Computed values

Task: estimate the r²SCAN+rVV10 result for KSc(C2O4)2·2H2O in P6222.
Answer: avg. Bader vol. (K) 20.3 Å^3, avg. Bader vol. (Sc) 8.4 Å^3, avg. Bader vol. (H) 2.1 Å^3, avg. Bader vol. (C) 5.1 Å^3 and avg. Bader vol. (O) 16.5 Å^3

Task: estimate the r2SCAN result for RbPt3 in Pmmn.
Answer: avg. Bader vol. (Rb) 30.9 Å^3 and avg. Bader vol. (Pt) 25.3 Å^3

Q: What does r2SCAN give for Pd₂In₂Bi in P4/mbm?
A: The avg. Bader vol. (Pd) is 19.9 Å^3, the avg. Bader vol. (In) is 18.2 Å^3 and the avg. Bader vol. (Bi) is 25.7 Å^3.

Q: What does r2SCAN give for Ru5ZnAl6 in Immm?
A: The avg. Bader vol. (Ru) is 22.9 Å^3, the avg. Bader vol. (Zn) is 14.1 Å^3 and the avg. Bader vol. (Al) is 5.4 Å^3.

Q: What does r2SCAN give for Y₂Cu₂Sn in P4/mbm?
A: The avg. Bader vol. (Y) is 16.1 Å^3, the avg. Bader vol. (Cu) is 20.8 Å^3 and the avg. Bader vol. (Sn) is 31.1 Å^3.

Task: estimate the r2SCAN result for Ti4Nb4Al in Fmmm.
Answer: avg. Bader vol. (Ti) 13.5 Å^3, avg. Bader vol. (Nb) 20.9 Å^3 and avg. Bader vol. (Al) 20.9 Å^3

Task: estimate the r2SCAN result for Na₂SrUS₄ in I4̄m2.
Answer: avg. Bader vol. (Na) 9.7 Å^3, avg. Bader vol. (Sr) 18.0 Å^3, avg. Bader vol. (U) 20.5 Å^3 and avg. Bader vol. (S) 34.7 Å^3

Task: estimate the r2SCAN result for SrRh₂H₇ in Cmmm.
Answer: avg. Bader vol. (Sr) 17.6 Å^3, avg. Bader vol. (Rh) 17.0 Å^3 and avg. Bader vol. (H) 5.2 Å^3

Task: estimate the r2SCAN result for Rh₂NiSn in I4/mmm.
Answer: avg. Bader vol. (Rh) 16.1 Å^3, avg. Bader vol. (Ni) 11.2 Å^3 and avg. Bader vol. (Sn) 14.4 Å^3

Task: estimate the r2SCAN result for NdHO in P4/nmm.
Answer: avg. Bader vol. (Nd) 17.6 Å^3, avg. Bader vol. (O) 15.6 Å^3 and avg. Bader vol. (H) 10.2 Å^3

Q: What does r2SCAN give for Tm₄Ir₇Ge₆ in Im3̄m?
A: The avg. Bader vol. (Tm) is 13.4 Å^3, the avg. Bader vol. (Ir) is 19.8 Å^3 and the avg. Bader vol. (Ge) is 15.5 Å^3.

Q: What does r²SCAN+rVV10 give for LaSb₃S₆ in P2₁/m?
A: The avg. Bader vol. (La) is 20.0 Å^3, the avg. Bader vol. (Sb) is 23.4 Å^3 and the avg. Bader vol. (S) is 27.4 Å^3.

Q: What does r2SCAN give for Tl₂SrSnO₆ in R3?
A: The avg. Bader vol. (Tl) is 16.9 Å^3, the avg. Bader vol. (Sr) is 16.4 Å^3, the avg. Bader vol. (Sn) is 10.5 Å^3 and the avg. Bader vol. (O) is 14.2 Å^3.

Q: What does r²SCAN+rVV10 give for C₁₁H₁₀O₅ in P2₁?
A: The avg. Bader vol. (C) is 8.5 Å^3, the avg. Bader vol. (H) is 5.3 Å^3 and the avg. Bader vol. (O) is 15.7 Å^3.

Task: estimate the r²SCAN+rVV10 result for BaRhSb₂ in Cmcm.
Answer: avg. Bader vol. (Ba) 26.8 Å^3, avg. Bader vol. (Rh) 21.9 Å^3 and avg. Bader vol. (Sb) 29.7 Å^3

Task: estimate the r2SCAN result for ScMg₂CSb in P4/mmm.
Answer: avg. Bader vol. (Sc) 11.2 Å^3, avg. Bader vol. (Mg) 6.0 Å^3, avg. Bader vol. (C) 22.8 Å^3 and avg. Bader vol. (Sb) 42.6 Å^3

Task: estimate the r2SCAN result for SrZn₂In₅ in Immm.
Answer: avg. Bader vol. (Sr) 22.5 Å^3, avg. Bader vol. (Zn) 20.7 Å^3 and avg. Bader vol. (In) 27.2 Å^3

Task: estimate the r2SCAN result for AgTaO₃ in Pnma.
Answer: avg. Bader vol. (Ag) 16.4 Å^3, avg. Bader vol. (Ta) 8.8 Å^3 and avg. Bader vol. (O) 11.8 Å^3

Q: What does r2SCAN give for TlBa2NpO6 in C2/m?
A: The avg. Bader vol. (Tl) is 26.3 Å^3, the avg. Bader vol. (Ba) is 25.6 Å^3, the avg. Bader vol. (Np) is 13.1 Å^3 and the avg. Bader vol. (O) is 15.5 Å^3.

Q: What does r2SCAN give for MgTa₆C₃S₆ in C2/m?
A: The avg. Bader vol. (Mg) is 5.6 Å^3, the avg. Bader vol. (Ta) is 11.6 Å^3, the avg. Bader vol. (C) is 11.8 Å^3 and the avg. Bader vol. (S) is 24.0 Å^3.

Task: estimate the r2SCAN result for Ba₃Ca₂(PO₄)₃F in P6₃/m.
Answer: avg. Bader vol. (Ba) 23.6 Å^3, avg. Bader vol. (Ca) 12.8 Å^3, avg. Bader vol. (P) 2.8 Å^3, avg. Bader vol. (O) 15.8 Å^3 and avg. Bader vol. (F) 17.8 Å^3

Q: What does r2SCAN give for CoInTaSe₃ in P2₁/m?
A: The avg. Bader vol. (Co) is 12.4 Å^3, the avg. Bader vol. (In) is 28.4 Å^3, the avg. Bader vol. (Ta) is 13.6 Å^3 and the avg. Bader vol. (Se) is 27.2 Å^3.

Q: What does r²SCAN+rVV10 give for C₁₅H₁₀Br₂ClHgN₃O in P1̄?
A: The avg. Bader vol. (Cl) is 29.8 Å^3.

Task: estimate the r²SCAN+rVV10 result for Ca3Y3MgTe8 in R-3m.
Answer: avg. Bader vol. (Ca) 14.6 Å^3, avg. Bader vol. (Y) 16.6 Å^3, avg. Bader vol. (Mg) 7.0 Å^3 and avg. Bader vol. (Te) 46.9 Å^3